{"compound": "tetragonal AlMnRu2", "space_group": "P4/mmm", "method": "DFT-r2SCAN", "ruthenium 4d occupation number per atom": 7.5, "centre of gravity of the occupied Ru 4d states with respect to the Fermi energy [eV]": -2.55, "manganese 3d occupation number per atom": 5.5, "centre of gravity of the occupied Mn 3d states with respect to the Fermi energy [eV]": -2.71, "aluminum 3p occupation number per atom": 2.1, "centre of gravity of the occupied Al 3p states with respect to the Fermi energy [eV]": -3.77}
{"compound": "rhombohedral BiLi3S3", "space_group": "R-3", "method": "DFT-r2SCAN", "Bi quadrupolar coupling constant C_Q (absolute value) [MHz]": 22.4, "highest-frequency Bi NQR line [MHz]": 3.73, "V_zz(S) [×10²¹ V/m²]": -5.88, "electric field gradient asymmetry η at the sulfur nucleus": 0.61, "S quadrupolar coupling constant C_Q (absolute value) [MHz]": 9.86, "highest-frequency S NQR line [MHz]": 5.22}
{"compound": "monoclinic USc2Tl3Te6", "space_group": "C2/m", "method": "DFT-HSE06", "computed minimum direct band gap [eV]": 0.85}
{"compound": "monoclinic PuRb3F6", "space_group": "C2", "method": "DFT-r2SCAN", "μ_0M [T]": 0.27}